Computed values

formula; case; method; remark; a-axis static dielectric constant; static κ along the b axis; c-axis static dielectric constant
layered Ruddlesden-Popper perovskite Ba4Ti3O10; stress-free, space group Fmm2, the ideal Ruddlesden-Popper cell's axes a ≤ b, single domain at 0 K and fixed strain; PBEsol; "the same calculation in r2SCAN+rVV10 missed its lab check; functionals disagree over twofold along one direction; the cell is polar, so this may be a frozen ferroelectric's response"; 58.8; 58.8; 39.1